DFT results

[DFT (PBEsol)] Mg1 Ni1 O2 (I41/amd, No. 141), ε_biax = +2% in the (001) plane (remark: not the ground state): density of states within about 0.2 eV of the Fermi level = 0.276 states/eV per atom, spin polarisation near the Fermi level = -10.34 %, largest spin moment on one atom = 1.448 μB, energy relative to the unstrained cell = 7.256 meV/atom, mean in-plane stress, positive in tension = 6.103 GPa
[HSEsol] Bi2Te3-type In2Te3, uniaxial strain ∥ [0001]: -1.2%: density of states within about 0.2 eV of the Fermi level = 0.175 states/eV per atom
[DFT (PBEsol)] Ge1 Mo3 Sn1 W3 (R3, No. 146): density of states within about 0.2 eV of the Fermi level = 0.497 states/eV per atom, shear modulus (Hill average) = 120.9 GPa, Young's modulus (Hill average) = 313.4 GPa, elastic constant C11 = 411.8 GPa, elastic constant C12 = 171.3 GPa, elastic constant C13 = 188.1 GPa
[WC] Cu1 Nb4 Sn1 (I422, No. 97), using the Nb4CuGa cell parameters: density of states within about 0.2 eV of the Fermi level = 0.741 states/eV per atom